* monolayer of NbOBr2 isostructural with NbOI2, at +4% strain along the halogen-bridged axis with the other axis held, in a form with no polar shift, on the polar form's lattice: DFT-PBEsol (remark: not checked against measurements) energy relative to the polar form 15.92 meV per 8-atom cell